First-principles data

Task: estimate the GGA-PBEsol result for FeAsSiO [P4mm] (remark: not the ground state).
Answer: lowest optical phonon at the zone centre (negative if imaginary) 42.21 cm⁻¹

Task: estimate the r²SCAN result for HfZr2N [C2] (+0.5% uniaxial strain along [100]).
Answer: volume 18.0 Å³/atom

Task: estimate the r²SCAN result for Al3GaIn2P6 [P-4m2].
Answer: formation energy -0.57 eV/atom

Q: What does r²SCAN give for La2Zn2GeSn [P-6m2]?
A: The resistivity times mean free path, ρλ (along c) is 23.85 10⁻¹⁶ Ω m².

Q: What does GGA-PBEsol give for GaAg2BO4 [I-4]?
A: The formation energy is -1.34 eV/atom.

Q: What does vdW-DF3-opt1 give for GaPt2TiSr [I-4m2]?
A: The volume is 19.8 Å³/atom.

Task: estimate the r²SCAN result for CdPd2Ca2 [Immm].
Answer: theoretical band gap 0.00 eV

Task: estimate the r²SCAN+D3(BJ) result for ordered ZrS0.5Se0.5Te [P3m1] (at 1 GPa).
Answer: change in volume -3.173 %

Task: estimate the PBEsol+DMFT result for Ga2Al3CoNb3 [P-62m].
Answer: largest lasting moment of a d shell in the paramagnet 0.321 μB, largest instantaneous moment of a d shell 1.762 μB and mass enhancement of the quasiparticles 1.255

Q: What does GGA-PBEsol give for Mn3FeB2 [Fmm2] (+2% biaxial strain in the (001) plane)?
A: The lowest optical phonon at the zone centre (negative if imaginary) is 230.8 cm⁻¹.

Q: What does BEEF-vdW give for MgCdSe2 [P4/mmm]?
A: The formation energy is -0.84 eV/atom.

Task: estimate the r²SCAN result for Ba3B2Ti3O12 [P-62m].
Answer: mean electronic relative permittivity 4.589, long-wavelength refractive index (mean over directions) 2.142 and birefringence (extraordinary less ordinary index) 0.177

Task: estimate the r²SCAN+rVV10 result for Rh3Nb2Mn [P4/mmm] (remark: not the ground state).
Answer: magnetic moment 0.74 μB/atom

Task: estimate the HSEsol result for Cu2ZnGeTe4 [I-42m].
Answer: volume 26.5 Å³/atom

Task: estimate the HSE result for Ti3N2 [R3m].
Answer: theoretical band gap 0.00 eV

Task: estimate the optB88-vdW result for SnZn2La2 [Immm] (remark: doubtful: it includes the strain energy of another functional's geometry).
Answer: formation energy -0.50 eV/atom